| formula | space group | functional | optical absorption per unit volume of a small spherical particle in water between 400 and 700 nm [μm²/μm³] | optical absorption per unit volume of a small spherical particle in water between 700 and 1350 nm [μm²/μm³] |
|---|---|---|---|---|
| AsPd7 | Fm-3m, cubic | r2SCAN | 14 | 3.2 |
| BaZn2SnGe | I4mm | r2SCAN | 12 | 4.6 |
| AuIn5 | C2/m, monoclinic | r2SCAN | 6.2 | 1.7 |
| SmPtSn | Pnma | r2SCAN | 17 | 7.2 |
| Co2ScZr2 | P4/mbm, tetragonal | r2SCAN | 13 | 4.0 |
| Ga3La3Pd8 | C2/m, monoclinic | r2SCAN | 18 | 5.4 |
| HfInZr2 | P4/mmm, tetragonal | r2SCAN | 15 | 4.3 |
| AsTe5 | Cmmm, orthorhombic | r2SCAN+rVV10 | 7.3 | 1.3 |